## H_1 on monolayer MoSe₂
r2SCAN+rVV10 results
d(ad–Mo), shortest, most stable site: 1.86 Å
height h at the preferred adsorption site, above the top atom of the clean surface: -1.66 Å
Bader charge in the most favourable adsorption site: -0.31 e
absolute Hirshfeld spin moment of the adatom at its most stable site: 0.01 Bohr magnetons

## stepped Mo(110) surface with a single Bi adatom at a close-packed step
r2SCAN+rVV10 results
remark: the slab's magnetism may be an artefact
shortest distance to an Mo atom at the bottom of the step: 2.90 Å
Bader charge at the step's foot: -0.34 e
Hirshfeld spin moment, absolute value, at the step's foot: 0.00 Bohr magnetons